According to GGA-PBEsol, Y₂ScCu₃(101) surface [P4/mmm, tetragonal] (film thickness 9.6 Å) has a N(E) within ~0.2 eV of E_F of 0.786 states/eV per atom.
At the GGA-PBEsol level, TaNbNi2Al4 [Cm] shows a compression modulus of 152 GPa.